We ran unimolecular rate theory on CCSD(T)//PBE0-D3(BJ) on gaseous MoOCl3 (10 Pa in 100 Pa of N2) (remark: the same calculation in ωB97M-V missed its lab check on main-group rates; faster routes may be missing) and found that its log10 of the upper-bound overall first-order rate of one-step unimolecular decomposition in s⁻¹ at 100 °C is -28.5, its log10 of the upper-bound overall first-order rate of one-step unimolecular decomposition in s⁻¹ at 200 °C is -18.5, its log10 of the upper-bound overall first-order rate of one-step unimolecular decomposition in s⁻¹ at 300 °C is -12.8, its log10 of the upper-bound overall first-order rate of one-step unimolecular decomposition in s⁻¹ at 400 °C is -9.0 and its lower bound on the temperature at which the total one-step unimolecular decomposition rate reaches 0.01 s⁻¹ is 740 °C. When gaseous SiI3CH2CHCH2 (10 Pa in 100 Pa of N2) is calculated with unimolecular rate theory on PBE0-D3(BJ) (remark: the same calculation in ωB97M-V missed its lab check on main-group rates; faster routes may be missing), the log10 of the upper-bound overall first-order rate of one-step unimolecular decomposition in s⁻¹ at 100 °C is -18.7, the log10 of the upper-bound overall first-order rate of one-step unimolecular decomposition in s⁻¹ at 200 °C is -10.7, the log10 of the upper-bound overall first-order rate of one-step unimolecular decomposition in s⁻¹ at 300 °C is -5.4, the log10 of the upper-bound overall first-order rate of one-step unimolecular decomposition in s⁻¹ at 400 °C is -1.8 and the lower bound on the temperature at which the total one-step unimolecular decomposition rate reaches 0.01 s⁻¹ is 395 °C. We ran unimolecular rate theory on r2SCAN-D4//PBE0-D3(BJ) on gaseous Mo(C6H6)(CO)3 (10 Pa in 100 Pa of N2) (remark: the same calculation in ωB97M-V missed its lab check on main-group rates) and found that its log10 of the upper-bound overall first-order rate of one-step unimolecular decomposition in s⁻¹ at 100 °C is -15.2, its log10 of the upper-bound overall first-order rate of one-step unimolecular decomposition in s⁻¹ at 200 °C is -7.9, its log10 of the upper-bound overall first-order rate of one-step unimolecular decomposition in s⁻¹ at 300 °C is -3.3, its log10 of the upper-bound overall first-order rate of one-step unimolecular decomposition in s⁻¹ at 400 °C is 0.0 and its lower bound on the temperature at which the total one-step unimolecular decomposition rate reaches 0.01 s⁻¹ is 335 °C. We ran unimolecular rate theory on CCSD(T)//PBE0-D3(BJ) on gaseous WOI4 (10 Pa in 100 Pa of N2) (remark: the same calculation in ωB97M-V missed its lab check on main-group rates) and found that its log10 of the upper-bound overall first-order rate of one-step unimolecular decomposition in s⁻¹ at 100 °C is -0.6, its log10 of the upper-bound overall first-order rate of one-step unimolecular decomposition in s⁻¹ at 200 °C is 2.0, its log10 of the upper-bound overall first-order rate of one-step unimolecular decomposition in s⁻¹ at 300 °C is 3.5, its log10 of the upper-bound overall first-order rate of one-step unimolecular decomposition in s⁻¹ at 400 °C is 4.5 and its lower bound on the temperature at which the total one-step unimolecular decomposition rate reaches 0.01 s⁻¹ is 65 °C. When gaseous RuCl2(CO)3 (10 Pa in 100 Pa of N2) is calculated with unimolecular rate theory on PBE0-D3(BJ) (remark: the same calculation in ωB97M-V missed its lab check on main-group rates; faster routes may be missing), the log10 of the upper-bound overall first-order rate of one-step unimolecular decomposition in s⁻¹ at 100 °C is 6.8, the log10 of the upper-bound overall first-order rate of one-step unimolecular decomposition in s⁻¹ at 200 °C is 6.9, the log10 of the upper-bound overall first-order rate of one-step unimolecular decomposition in s⁻¹ at 300 °C is 6.8 and the log10 of the upper-bound overall first-order rate of one-step unimolecular decomposition in s⁻¹ at 400 °C is 6.4. We ran unimolecular rate theory on ωB97M(2)//PBE0-D3(BJ) on gaseous CF2CCHCCF (10 Pa in 100 Pa of N2) (remark: the same calculation in ωB97M-V missed its lab check on main-group rates; faster routes may be missing) and found that its log10 of the upper-bound overall first-order rate of one-step unimolecular decomposition in s⁻¹ at 100 °C is -31.7, its log10 of the upper-bound overall first-order rate of one-step unimolecular decomposition in s⁻¹ at 200 °C is -21.4, its log10 of the upper-bound overall first-order rate of one-step unimolecular decomposition in s⁻¹ at 300 °C is -14.7, its log10 of the upper-bound overall first-order rate of one-step unimolecular decomposition in s⁻¹ at 400 °C is -9.9 and its lower bound on the temperature at which the total one-step unimolecular decomposition rate reaches 0.01 s⁻¹ is 675 °C. When gaseous Mo(CH2CHCH2)4 (10 Pa in 100 Pa of N2) is calculated with unimolecular rate theory on ωB97M-V//PBE0-D3(BJ) (remark: this method missed its lab check on main-group rates; unsure, as CCSD(T) disagrees), the log10 of the upper-bound overall first-order rate of one-step unimolecular decomposition in s⁻¹ at 100 °C is -5.2, the log10 of the upper-bound overall first-order rate of one-step unimolecular decomposition in s⁻¹ at 200 °C is 0.5, the log10 of the upper-bound overall first-order rate of one-step unimolecular decomposition in s⁻¹ at 300 °C is 4.2, the log10 of the upper-bound overall first-order rate of one-step unimolecular decomposition in s⁻¹ at 400 °C is 6.1 and the lower bound on the temperature at which the total one-step unimolecular decomposition rate reaches 0.01 s⁻¹ is 150 °C. When gaseous NiCp2 (10 Pa in 100 Pa of N2) is calculated with unimolecular rate theory on ωB97M-V//PBE0-D3(BJ) (remark: this method missed its lab check on main-group rates; unsure, as CCSD(T) disagrees), the log10 of the upper-bound overall first-order rate of one-step unimolecular decomposition in s⁻¹ at 100 °C is -26.2, the log10 of the upper-bound overall first-order rate of one-step unimolecular decomposition in s⁻¹ at 200 °C is -16.3, the log10 of the upper-bound overall first-order rate of one-step unimolecular decomposition in s⁻¹ at 300 °C is -10.0, the log10 of the upper-bound overall first-order rate of one-step unimolecular decomposition in s⁻¹ at 400 °C is -5.5 and the lower bound on the temperature at which the total one-step unimolecular decomposition rate reaches 0.01 s⁻¹ is 505 °C. When gaseous MoI4 (10 Pa in 100 Pa of N2) is calculated with unimolecular rate theory on CCSD(T)//PBE0-D3(BJ) (remark: the same calculation in ωB97M-V missed its lab check on main-group rates), the log10 of the upper-bound overall first-order rate of one-step unimolecular decomposition in s⁻¹ at 100 °C is -14.2, the log10 of the upper-bound overall first-order rate of one-step unimolecular decomposition in s⁻¹ at 200 °C is -8.4, the log10 of the upper-bound overall first-order rate of one-step unimolecular decomposition in s⁻¹ at 300 °C is -4.8, the log10 of the upper-bound overall first-order rate of one-step unimolecular decomposition in s⁻¹ at 400 °C is -2.3 and the lower bound on the temperature at which the total one-step unimolecular decomposition rate reaches 0.01 s⁻¹ is 415 °C. We ran unimolecular rate theory on PBE0-D3(BJ) on gaseous CH3CCCCH (10 Pa in 100 Pa of N2) (remark: the same calculation in ωB97M-V missed its lab check on main-group rates; faster routes may be missing) and found that its log10 of the upper-bound overall first-order rate of one-step unimolecular decomposition in s⁻¹ at 100 °C is -31.4, its log10 of the upper-bound overall first-order rate of one-step unimolecular decomposition in s⁻¹ at 200 °C is -21.1, its log10 of the upper-bound overall first-order rate of one-step unimolecular decomposition in s⁻¹ at 300 °C is -14.4, its log10 of the upper-bound overall first-order rate of one-step unimolecular decomposition in s⁻¹ at 400 °C is -9.7 and its lower bound on the temperature at which the total one-step unimolecular decomposition rate reaches 0.01 s⁻¹ is 675 °C. We ran unimolecular rate theory on ωB97M(2)//PBE0-D3(BJ) on gaseous MoO2I2 (10 Pa in 100 Pa of N2) (remark: the same calculation in ωB97M-V missed its lab check on main-group rates) and found that its log10 of the upper-bound overall first-order rate of one-step unimolecular decomposition in s⁻¹ at 100 °C is -24.2, its log10 of the upper-bound overall first-order rate of one-step unimolecular decomposition in s⁻¹ at 200 °C is -16.1, its log10 of the upper-bound overall first-order rate of one-step unimolecular decomposition in s⁻¹ at 300 °C is -11.0, its log10 of the upper-bound overall first-order rate of one-step unimolecular decomposition in s⁻¹ at 400 °C is -7.5 and its lower bound on the temperature at which the total one-step unimolecular decomposition rate reaches 0.01 s⁻¹ is 670 °C. When gaseous CH3NHCH2CH2N(CH3)CH3 (10 Pa in 100 Pa of N2) is calculated with unimolecular rate theory on ωB97M(2)//PBE0-D3(BJ) (remark: the same calculation in ωB97M-V missed its lab check on main-group rates), the log10 of the upper-bound overall first-order rate of one-step unimolecular decomposition in s⁻¹ at 100 °C is -22.1, the log10 of the upper-bound overall first-order rate of one-step unimolecular decomposition in s⁻¹ at 200 °C is -13.0, the log10 of the upper-bound overall first-order rate of one-step unimolecular decomposition in s⁻¹ at 300 °C is -7.1, the log10 of the upper-bound overall first-order rate of one-step unimolecular decomposition in s⁻¹ at 400 °C is -2.9 and the lower bound on the temperature at which the total one-step unimolecular decomposition rate reaches 0.01 s⁻¹ is 425 °C. When gaseous Cl2 (10 Pa in 100 Pa of N2) is calculated with unimolecular rate theory on PBE0-D3(BJ) (remark: the same calculation in ωB97M-V missed its lab check on main-group rates), the log10 of the upper-bound overall first-order rate of one-step unimolecular decomposition in s⁻¹ at 100 °C is -26.7, the log10 of the upper-bound overall first-order rate of one-step unimolecular decomposition in s⁻¹ at 200 °C is -19.7, the log10 of the upper-bound overall first-order rate of one-step unimolecular decomposition in s⁻¹ at 300 °C is -15.1 and the log10 of the upper-bound overall first-order rate of one-step unimolecular decomposition in s⁻¹ at 400 °C is -11.8. We ran unimolecular rate theory on PBE0-D3(BJ) on gaseous Ru(cod)(CO)3 (10 Pa in 100 Pa of N2, cod: 1,5-cyclooctadiene) (remark: the same calculation in ωB97M-V missed its lab check on main-group rates; faster routes may be missing) and found that its log10 of the upper-bound overall first-order rate of one-step unimolecular decomposition in s⁻¹ at 100 °C is -2.8, its log10 of the upper-bound overall first-order rate of one-step unimolecular decomposition in s⁻¹ at 200 °C is 1.6, its log10 of the upper-bound overall first-order rate of one-step unimolecular decomposition in s⁻¹ at 300 °C is 4.5, its log10 of the upper-bound overall first-order rate of one-step unimolecular decomposition in s⁻¹ at 400 °C is 6.2 and its lower bound on the temperature at which the total one-step unimolecular decomposition rate reaches 0.01 s⁻¹ is 115 °C. When gaseous HI (10 Pa in 100 Pa of N2) is calculated with unimolecular rate theory on CCSD(T)//PBE0-D3(BJ) (remark: the same calculation in ωB97M-V missed its lab check on main-group rates), the log10 of the upper-bound overall first-order rate of one-step unimolecular decomposition in s⁻¹ at 100 °C is -33.6, the log10 of the upper-bound overall first-order rate of one-step unimolecular decomposition in s⁻¹ at 200 °C is -25.1, the log10 of the upper-bound overall first-order rate of one-step unimolecular decomposition in s⁻¹ at 300 °C is -19.5 and the log10 of the upper-bound overall first-order rate of one-step unimolecular decomposition in s⁻¹ at 400 °C is -15.7. When gaseous Ru(CH2CHCHCH2)(CO)3 (10 Pa in 100 Pa of N2) is calculated with unimolecular rate theory on ωB97M-V//PBE0-D3(BJ) (remark: this method missed its lab check on main-group rates), the log10 of the upper-bound overall first-order rate of one-step unimolecular decomposition in s⁻¹ at 100 °C is -3.8, the log10 of the upper-bound overall first-order rate of one-step unimolecular decomposition in s⁻¹ at 200 °C is 0.9, the log10 of the upper-bound overall first-order rate of one-step unimolecular decomposition in s⁻¹ at 300 °C is 3.8, the log10 of the upper-bound overall first-order rate of one-step unimolecular decomposition in s⁻¹ at 400 °C is 5.4 and the lower bound on the temperature at which the total one-step unimolecular decomposition rate reaches 0.01 s⁻¹ is 135 °C. We ran unimolecular rate theory on ωB97M(2)//PBE0-D3(BJ) on gaseous WBr4 (10 Pa in 100 Pa of N2) (remark: the same calculation in ωB97M-V missed its lab check on main-group rates) and found that its log10 of the upper-bound overall first-order rate of one-step unimolecular decomposition in s⁻¹ at 100 °C is -27.4, its log10 of the upper-bound overall first-order rate of one-step unimolecular decomposition in s⁻¹ at 200 °C is -18.3, its log10 of the upper-bound overall first-order rate of one-step unimolecular decomposition in s⁻¹ at 300 °C is -12.7, its log10 of the upper-bound overall first-order rate of one-step unimolecular decomposition in s⁻¹ at 400 °C is -8.8 and its lower bound on the temperature at which the total one-step unimolecular decomposition rate reaches 0.01 s⁻¹ is 730 °C. When gaseous H2O2 (10 Pa in 100 Pa of N2) is calculated with unimolecular rate theory on PBE0-D3(BJ) (remark: the same calculation in ωB97M-V missed its lab check on main-group rates; faster routes may be missing), the log10 of the upper-bound overall first-order rate of one-step unimolecular decomposition in s⁻¹ at 100 °C is -16.7, the log10 of the upper-bound overall first-order rate of one-step unimolecular decomposition in s⁻¹ at 200 °C is -11.1, the log10 of the upper-bound overall first-order rate of one-step unimolecular decomposition in s⁻¹ at 300 °C is -7.5, the log10 of the upper-bound overall first-order rate of one-step unimolecular decomposition in s⁻¹ at 400 °C is -4.9 and the lower bound on the temperature at which the total one-step unimolecular decomposition rate reaches 0.01 s⁻¹ is 575 °C. We ran unimolecular rate theory on CCSD(T)//PBE0-D3(BJ) on gaseous WOBr (10 Pa in 100 Pa of N2) (remark: the same calculation in ωB97M-V missed its lab check on main-group rates; spin-orbit coupling is treated only roughly; a ground state's spin is unsure) and found that its log10 of the upper-bound overall first-order rate of one-step unimolecular decomposition in s⁻¹ at 100 °C is -40.9, its log10 of the upper-bound overall first-order rate of one-step unimolecular decomposition in s⁻¹ at 200 °C is -30.3, its log10 of the upper-bound overall first-order rate of one-step unimolecular decomposition in s⁻¹ at 300 °C is -23.4 and its log10 of the upper-bound overall first-order rate of one-step unimolecular decomposition in s⁻¹ at 400 °C is -18.6. When gaseous cyclo[C(CCH)CHCHCHCHCH] (10 Pa in 100 Pa of N2) is calculated with unimolecular rate theory on ωB97M(2)//PBE0-D3(BJ) (remark: the same calculation in ωB97M-V missed its lab check on main-group rates; faster routes may be missing), the log10 of the upper-bound overall first-order rate of one-step unimolecular decomposition in s⁻¹ at 100 °C is -49.3, the log10 of the upper-bound overall first-order rate of one-step unimolecular decomposition in s⁻¹ at 200 °C is -35.2, the log10 of the upper-bound overall first-order rate of one-step unimolecular decomposition in s⁻¹ at 300 °C is -26.0 and the log10 of the upper-bound overall first-order rate of one-step unimolecular decomposition in s⁻¹ at 400 °C is -19.5. When gaseous CH3C(CH3)NC(CH3)O (10 Pa in 100 Pa of N2) is calculated with unimolecular rate theory on ωB97M(2)//PBE0-D3(BJ) (remark: the same calculation in ωB97M-V missed its lab check on main-group rates; faster routes may be missing), the log10 of the upper-bound overall first-order rate of one-step unimolecular decomposition in s⁻¹ at 100 °C is -25.1, the log10 of the upper-bound overall first-order rate of one-step unimolecular decomposition in s⁻¹ at 200 °C is -15.7, the log10 of the upper-bound overall first-order rate of one-step unimolecular decomposition in s⁻¹ at 300 °C is -9.5, the log10 of the upper-bound overall first-order rate of one-step unimolecular decomposition in s⁻¹ at 400 °C is -5.2 and the lower bound on the temperature at which the total one-step unimolecular decomposition rate reaches 0.01 s⁻¹ is 500 °C. We ran unimolecular rate theory on r2SCAN-D4//PBE0-D3(BJ) on gaseous Ni(EtCp)2 (10 Pa in 100 Pa of N2) (remark: the same calculation in ωB97M-V missed its lab check on main-group rates) and found that its log10 of the upper-bound overall first-order rate of one-step unimolecular decomposition in s⁻¹ at 100 °C is -16.1, its log10 of the upper-bound overall first-order rate of one-step unimolecular decomposition in s⁻¹ at 200 °C is -8.5, its log10 of the upper-bound overall first-order rate of one-step unimolecular decomposition in s⁻¹ at 300 °C is -4.0, its log10 of the upper-bound overall first-order rate of one-step unimolecular decomposition in s⁻¹ at 400 °C is -0.8 and its lower bound on the temperature at which the total one-step unimolecular decomposition rate reaches 0.01 s⁻¹ is 360 °C. When gaseous ZrI4 (10 Pa in 100 Pa of N2) is calculated with unimolecular rate theory on PBE0-D3(BJ) (remark: the same calculation in ωB97M-V missed its lab check on main-group rates), the log10 of the upper-bound overall first-order rate of one-step unimolecular decomposition in s⁻¹ at 100 °C is -28.5, the log10 of the upper-bound overall first-order rate of one-step unimolecular decomposition in s⁻¹ at 200 °C is -19.2, the log10 of the upper-bound overall first-order rate of one-step unimolecular decomposition in s⁻¹ at 300 °C is -13.4, the log10 of the upper-bound overall first-order rate of one-step unimolecular decomposition in s⁻¹ at 400 °C is -9.4 and the lower bound on the temperature at which the total one-step unimolecular decomposition rate reaches 0.01 s⁻¹ is 760 °C. When gaseous WO3 (10 Pa in 100 Pa of N2) is calculated with unimolecular rate theory on r2SCAN-D4//PBE0-D3(BJ) (remark: the same calculation in ωB97M-V missed its lab check on main-group rates; the fastest channel needs a change of spin, so may be far slower), the log10 of the upper-bound overall first-order rate of one-step unimolecular decomposition in s⁻¹ at 100 °C is -71.1, the log10 of the upper-bound overall first-order rate of one-step unimolecular decomposition in s⁻¹ at 200 °C is -53.3, the log10 of the upper-bound overall first-order rate of one-step unimolecular decomposition in s⁻¹ at 300 °C is -41.7 and the log10 of the upper-bound overall first-order rate of one-step unimolecular decomposition in s⁻¹ at 400 °C is -33.7. When gaseous Ru(chd)(CO)3 (10 Pa in 100 Pa of N2, chd: 1,3-cyclohexadiene) is calculated with unimolecular rate theory on ωB97M(2)//PBE0-D3(BJ) (remark: the same calculation in ωB97M-V missed its lab check on main-group rates; faster routes may be missing), the log10 of the upper-bound overall first-order rate of one-step unimolecular decomposition in s⁻¹ at 100 °C is -5.7, the log10 of the upper-bound overall first-order rate of one-step unimolecular decomposition in s⁻¹ at 200 °C is -0.6, the log10 of the upper-bound overall first-order rate of one-step unimolecular decomposition in s⁻¹ at 300 °C is 2.7, the log10 of the upper-bound overall first-order rate of one-step unimolecular decomposition in s⁻¹ at 400 °C is 4.9 and the lower bound on the temperature at which the total one-step unimolecular decomposition rate reaches 0.01 s⁻¹ is 170 °C. We ran unimolecular rate theory on PBE0-D3(BJ) on gaseous Si(CH3)3(OCH(CH2N(CH3)2)(CH3)) (10 Pa in 100 Pa of N2) (remark: the same calculation in ωB97M-V missed its lab check on main-group rates; faster routes may be missing) and found that its log10 of the upper-bound overall first-order rate of one-step unimolecular decomposition in s⁻¹ at 100 °C is -20.7, its log10 of the upper-bound overall first-order rate of one-step unimolecular decomposition in s⁻¹ at 200 °C is -11.7, its log10 of the upper-bound overall first-order rate of one-step unimolecular decomposition in s⁻¹ at 300 °C is -5.9, its log10 of the upper-bound overall first-order rate of one-step unimolecular decomposition in s⁻¹ at 400 °C is -1.7 and its lower bound on the temperature at which the total one-step unimolecular decomposition rate reaches 0.01 s⁻¹ is 390 °C. When gaseous POF3 (10 Pa in 100 Pa of N2) is calculated with unimolecular rate theory on ωB97M(2)//PBE0-D3(BJ) (remark: the same calculation in ωB97M-V missed its lab check on main-group rates; the fastest channel needs a change of spin, so may be far slower), the log10 of the upper-bound overall first-order rate of one-step unimolecular decomposition in s⁻¹ at 100 °C is -57.9, the log10 of the upper-bound overall first-order rate of one-step unimolecular decomposition in s⁻¹ at 200 °C is -42.4, the log10 of the upper-bound overall first-order rate of one-step unimolecular decomposition in s⁻¹ at 300 °C is -32.4 and the log10 of the upper-bound overall first-order rate of one-step unimolecular decomposition in s⁻¹ at 400 °C is -25.4. We ran unimolecular rate theory on ωB97M-V//PBE0-D3(BJ) on gaseous BH2OC(CF3)(CHC(CF3)(O)) (10 Pa in 100 Pa of N2) (remark: this method missed its lab check on main-group rates; faster routes may be missing) and found that its log10 of the upper-bound overall first-order rate of one-step unimolecular decomposition in s⁻¹ at 100 °C is -9.7, its log10 of the upper-bound overall first-order rate of one-step unimolecular decomposition in s⁻¹ at 200 °C is -4.2, its log10 of the upper-bound overall first-order rate of one-step unimolecular decomposition in s⁻¹ at 300 °C is -0.6, its log10 of the upper-bound overall first-order rate of one-step unimolecular decomposition in s⁻¹ at 400 °C is 1.9 and its lower bound on the temperature at which the total one-step unimolecular decomposition rate reaches 0.01 s⁻¹ is 255 °C. We ran unimolecular rate theory on ωB97M-V//PBE0-D3(BJ) on gaseous cyclo[CH(CH3)CH2CH2CH2CH2] (10 Pa in 100 Pa of N2) (remark: this method missed its lab check on main-group rates; faster routes may be missing) and found that its log10 of the upper-bound overall first-order rate of one-step unimolecular decomposition in s⁻¹ at 100 °C is -31.5, its log10 of the upper-bound overall first-order rate of one-step unimolecular decomposition in s⁻¹ at 200 °C is -20.8, its log10 of the upper-bound overall first-order rate of one-step unimolecular decomposition in s⁻¹ at 300 °C is -13.8, its log10 of the upper-bound overall first-order rate of one-step unimolecular decomposition in s⁻¹ at 400 °C is -8.9 and its lower bound on the temperature at which the total one-step unimolecular decomposition rate reaches 0.01 s⁻¹ is 615 °C. When gaseous WOCl3 (10 Pa in 100 Pa of N2) is calculated with unimolecular rate theory on CCSD(T)//PBE0-D3(BJ) (remark: the same calculation in ωB97M-V missed its lab check on main-group rates; a ground state's spin is unsure), the log10 of the upper-bound overall first-order rate of one-step unimolecular decomposition in s⁻¹ at 100 °C is -33.2, the log10 of the upper-bound overall first-order rate of one-step unimolecular decomposition in s⁻¹ at 200 °C is -22.9, the log10 of the upper-bound overall first-order rate of one-step unimolecular decomposition in s⁻¹ at 300 °C is -16.3 and the log10 of the upper-bound overall first-order rate of one-step unimolecular decomposition in s⁻¹ at 400 °C is -11.9. We ran unimolecular rate theory on r2SCAN-D4//PBE0-D3(BJ) on gaseous Al(hfac)Cl2 (10 Pa in 100 Pa of N2, hfac: hexafluoroacetylacetonate) (remark: the same calculation in ωB97M-V missed its lab check on main-group rates; faster routes may be missing) and found that its log10 of the upper-bound overall first-order rate of one-step unimolecular decomposition in s⁻¹ at 100 °C is -30.8, its log10 of the upper-bound overall first-order rate of one-step unimolecular decomposition in s⁻¹ at 200 °C is -19.9, its log10 of the upper-bound overall first-order rate of one-step unimolecular decomposition in s⁻¹ at 300 °C is -12.9, its log10 of the upper-bound overall first-order rate of one-step unimolecular decomposition in s⁻¹ at 400 °C is -7.9 and its lower bound on the temperature at which the total one-step unimolecular decomposition rate reaches 0.01 s⁻¹ is 580 °C. We ran unimolecular rate theory on r2SCAN-D4//PBE0-D3(BJ) on gaseous SiCl4 (10 Pa in 100 Pa of N2) (remark: the same calculation in ωB97M-V missed its lab check on main-group rates) and found that its log10 of the upper-bound overall first-order rate of one-step unimolecular decomposition in s⁻¹ at 100 °C is -44.3, its log10 of the upper-bound overall first-order rate of one-step unimolecular decomposition in s⁻¹ at 200 °C is -31.6, its log10 of the upper-bound overall first-order rate of one-step unimolecular decomposition in s⁻¹ at 300 °C is -23.5 and its log10 of the upper-bound overall first-order rate of one-step unimolecular decomposition in s⁻¹ at 400 °C is -17.9.